DFT results

Q: What does r2SCAN with HSE06 band edges give for Ca_Ga in ordered Ga₀.₇₅Al₀.₂₅P (space group No. 215) (ordered alloy, under the most favorable growth conditions for the defect, Δμ_Ca = -2.4 eV and Δμ_Ga = -0.81 eV relative to the elemental phases) (remark: not converged with the cell's size; not checked against measurements)?
A: The charge-state 0 formation energy (E_F at the VB maximum) is 2.97 eV, the charge-state -1 formation energy (E_F at the VB maximum) is 3.34 eV and the E_form (E_F at midgap) is 2.20 eV.